Calculated properties

r2SCAN+rVV10 predicts that the 6-cation-layer rutile (P42/mnm) SnO2(100) slab in vacuum (2×1 surface unit cell, area 30 Å², NH3 adsorbed on both sides, 2 on each) (remark: not checked against measurements) has a ⟨dM–NH3⟩ for 1-coordinate surface NH3 of 2.25 Å, an average q_Bader of surface NH3 bound to 1 cation of 0.10 e, a ⟨dM–O⟩ for surface μ_2-O of 2.05 Å, an avg. Bader charge of surface O (CN = 2) of -1.30 e, a ⟨dM–O⟩ for surface μ_3-O of 2.07 Å and an avg. Bader charge of surface O (CN = 3) of -1.30 e.
r2SCAN+rVV10 gives a T-phase (P42/nmc) Hf0.5Zr0.5O2 (001) film with 6 layers of metal ions and vacuum on both sides (3.6 x 3.6 x 5.2 Å reference cell for hkl, interleaved Hf and Zr planes, top and bottom surfaces each with 2 NH3 adsorbed per 26 Å² cell) (remark: not checked against measurements; it may have no barrier to the lower form; only metastable) a ⟨dM–NH3⟩ for 1-coordinate surface NH3 of 2.43 Å, an average q_Bader of surface NH3 bound to 1 cation of 0.02 e, a ⟨dM–O⟩ for surface μ_2-O of 2.06 Å, an avg. Bader charge of surface O (CN = 2) of -1.30 e, a ⟨dM–O⟩ for surface μ_4-O of 2.23 Å and an avg. Bader charge of surface O (CN = 4) of -1.33 e.
r2SCAN+rVV10 gives a free-standing (111) slab of polar orthorhombic (Pca21) HfO2 with 5 cation layers (polarization along c, NH3 adsorbed on both sides, 3 per side per 45 Å² surface cell) (remark: not checked against measurements) an average bond length of NH3 coordinated to 1 cation on the negatively polarized surface of 2.37 Å, a ⟨q_Bader⟩ for NH3 coordinated by 1 cation on the negative polar face of 0.03 e, a mean d(M–O_2c) at the P⁻ surface of 2.04 Å, a ⟨q_Bader⟩ of O bound to 2 cations at the P− face of -1.30 e, a mean d(M–O_3c) at the P⁻ surface of 2.11 Å and a ⟨q_Bader⟩ of O bound to 3 cations at the P− face of -1.32 e.
r2SCAN+rVV10 predicts that a freestanding anatase (I41/amd) TiO2 (112) slab with 6 cation layers (with 1 adsorbed NH3 per face in a 29 Å² surface unit cell) (remark: not checked against measurements) has a ⟨dM–NH3⟩ for 1-coordinate surface NH3 of 2.23 Å, an average q_Bader of surface NH3 bound to 1 cation of 0.09 e, a ⟨dM–O⟩ for surface μ_2-O of 1.87 Å, an avg. Bader charge of surface O (CN = 2) of -1.13 e, a ⟨dM–O⟩ for surface μ_3-O of 1.95 Å and an avg. Bader charge of surface O (CN = 3) of -1.16 e.
r2SCAN+rVV10 gives a free-standing (100) film of 6 cation layers cut from polar orthorhombic (Pca21) ZrO2 (polar axis c, with 2 NH3 taken up on each face per 26 Å² cell) (remark: not checked against measurements) a ⟨dM–NH3⟩ for 1-coordinate surface NH3 of 2.49 Å, an average q_Bader of surface NH3 bound to 1 cation of 0.01 e, a ⟨dM–O⟩ for surface μ_2-O of 2.05 Å, an avg. Bader charge of surface O (CN = 2) of -1.31 e, a ⟨dM–O⟩ for surface μ_3-O of 2.12 Å and an avg. Bader charge of surface O (CN = 3) of -1.33 e.
r2SCAN+rVV10 gives an unsupported MgO(100) film (NaCl structure, Fm-3m, 8 cation layers) (2×2 surface unit cell, area 35 Å², NH3 adsorbed on both sides, 1 on each) (remark: not checked against measurements) a ⟨dM–NH3⟩ for 1-coordinate surface NH3 of 2.24 Å, an average q_Bader of surface NH3 bound to 1 cation of -0.02 e, a ⟨dM–O⟩ for surface μ_5-O of 2.10 Å and an avg. Bader charge of surface O (CN = 5) of -1.67 e.